When the recoil ejection of SiF2 from the surface of rearranged form of amorphous SiO2 with OH, then modified (added HF: 2.8 per nm²) (kick along the outward normal to the group SiF2 as a whole, which has 2 Si-O bonds to the surface and whose Si lies 3.09 Å below the highest atom, 1.45 nm² cell at 0 K, one trajectory after a recoil of 20.83 eV, the departing fragment being the kicked atoms with any ligands that hung on them, less any that have broken away) is calculated with r2SCAN molecular dynamics (remark: a learned potential made the glass), the upward displacement of the departing fragment at t = 105.17 fs is 3.50 angstrom.